Computed values

formula; symmetry; case; theory; remark; O 1s XPS chemical shift vs. the equivalent site in the defect-free crystal [eV]; O 1s core-level shift with respect to the site-averaged pristine bulk value [eV]
monoclinic HfO2; P21/c; (Nb(Hf) + Si(Hf)) complex, charge +1, atom: O with 1 Si at 1.70 Å and 3 Hf at 2.38 to 2.79 Å, 1.7 Å from the defect; PBEsol ΔSCF on r²SCAN geometries; such values missed their lab check; 0.50; 0.74